DFT results

Q: What does HSE06-D3(BJ)//r2SCAN+rVV10 give for the reaction O-H* + Ru(EtCp)2 → O-Ru(EtCp)* + EtCpH (Ru(EtCp)2 = bis(ethylcyclopentadienyl)ruthenium) on fully OH-covered 4H-SiC(0001) with one OH on each top Si site (0.98 nm² of surface per supercell) (remark: not checked against measurements; on the hexagonally stacked one of this polytype's two terraces; the gaseous product is hardly bound there)?
A: The energy change of reaction from isolated reactants to adsorbed products is 1.99 eV.

Q: What does DD-PBE0 on HSE06 geometries give for a zinc atom occupying an aluminum lattice site (Zn_Al) in alpha-Al2O3 (charge +1, spin 1, about C3 symmetry, nucleus: Al with 6 O at 1.84 to 1.96 Å, 1.9 Å from the atom with the most spin, mean of 3 alike) (remark: the isotropic part lacks core polarization)?
A: The isotropic component of the aluminum-27 hyperfine interaction is -7.43 MHz and the axial hyperfine coupling constant b of ²⁷Al with A∥ = a + 2b is 0.34 MHz.

Task: estimate the r2SCAN+rVV10 result for the band of the antisymmetric deformation of GeH3 bonded to Ge (mixed with the antisymmetric deformation of GeH3 bonded to Si; 3 modes per cell) at the reacting site after the step Ge2H6(g) → GeH3* + GeH3* (at neighbouring atoms of two dimers in one row (bare Si and bare Ge)) on Si (001) (2×1 phase, H-capped elsewhere) (computational cell 2.4 nm² in area) (remark: the product may have lower forms).
Answer: ω_harm (intensity-weighted mean) 870 1/cm and harmonic wavenumber with deuterium substituted for hydrogen 618 1/cm

Task: estimate the r2SCAN with HSE06 band edges result for a tungsten interstitial (W_i) in B-O5Ta2 (C2/c) (atoms exchanged with reservoirs of the pure elements) (remark: a lower state may be missing; an unsure finite-size correction; not checked against measurements).
Answer: defect formation enthalpy with the Fermi energy at midgap -1.94 eV and ground-state defect charge for E_F − E_V = E_g/2 6 e

Task: estimate the B3LYP-D4/C-PCM result for the first intermediate on the reaction path for Si–O cleavage by H2F3⁻(aq) in SiO2 modeled as the Si(OH)3-OSiH3 cluster (3 further explicit waters, etchant at 1 mol/L, associative path; at this point: adduct).
Answer: r(Si–O_leaving) 1.655 angstrom, Si-F bond length (entering group) 1.719 angstrom and entering group–reaction centre–leaving group bond angle 93 deg

Task: estimate the RPBE result for S at the asymmetric 52.2° grain boundary (3 -4 0)/(2 -11 10) (Σ75) in fcc Cu (lowest arrangement found, 2.09 solute atoms per nm²) (remark: not checked against measurements; the solute changed the boundary's structure).
Answer: mean solute segregation energy relative to the most stable bulk Cu site (negative for binding) -0.96 eV

Task: estimate the HSE06 result for wurtzite-structure Al0.75Sc0.25N containing 4.17 at.% magnesium and 4.17 at.% hafnium relative to total cations (zero external stress, random alloy modelled by one Al32Sc12Hf2Mg2N48 SQS) (remark: the same calculation in r2SCAN+rVV10 missed its lab check).
Answer: k_t² 19.0 %

Q: What does ωB97M-V//ωB97X-D3(BJ) give for the gas-phase dissociative ionization e⁻ + Ga(tBu)2 → Ga(tBu) + tBu⁺ + 2 e⁻ (remark: not checked against measurements)?
A: The reaction threshold energy from thermochemistry at 0 K is 7.56 eV.

Task: estimate the DLPNO-CCSD(T)/CBS//B3LYP-D4 plus ωB97M-V/SMD solvation result for the process Sb(OH)2(OSb(OH)2) + H2O → Sb(OH)3 + Sb(OH)3 under aqueous conditions (1 molar in pure water, molecules treated as undissociated, explicit solvent omitted) (remark: checked against only a few measurements).
Answer: ΔG_rxn at 25 °C -3.6 kJ/mol

Q: What does r2SCAN+rVV10 give for H⁺ bonded to N at the 180° (10-10) domain wall in wurtzite AlN (zigzag inversion domain boundary (IDB*), charge state q = +1, one defect per 93 Å² of wall) (remark: not checked against measurements; the defect partly reverses its neighbours; uncorrected for its images' field, which can attract the wall)?
A: The defect–domain-wall binding energy (positive = attractive) is 0.552 eV and the unsigned energy difference of the defect between the two domains is 0.000 eV.

Q: What does LAK on r2SCAN geometries give for an O atom (bonded to 1 In, 1 Ga and 2 Zn; 3.67 Å from the defect) at an O vacancy holding one H (charge -1; as H on metal; the missing O was bonded to 1 Ga and 2 Zn; nearest metals Zn at 1.6 Å, Ga at 1.6 Å, Zn at 2.2 Å, Zn at 2.6 Å and In at 3.3 Å) in a-InGaZnO (In:Ga:Zn = 2:1:1) (remark: such values missed their lab check; a learned potential made the glass; the structure isn't a minimum in HSE06; it may ionize in a larger cell; metals trap two of the electrons, and in HSE06 such forms are almost never as stable as charge +1)?
A: The ¹⁷O quadrupole coupling C_Q (eQV_zz/h) is -3.40 MHz.

Q: What does harmonic transition-state theory on rev-vdW-DF2 give for CH2CO(ads) → CH2C(ads) + O(ads) on the Pt(111) surface (remark: this method missed its lab check on barriers)?
A: The log10(k_1/s⁻¹), forward step, T = 200 °C is -10.7, the log10(k_1/s⁻¹), forward step, T = 300 °C is -6.7, the log10(k_1/s⁻¹), forward step, T = 400 °C is -3.9, the lg(k_rev/s⁻¹) at 300 °C, site-normalised, unit coverages is -0.2 and the reactive sticking coefficient at 300 °C (log10) is -8.4.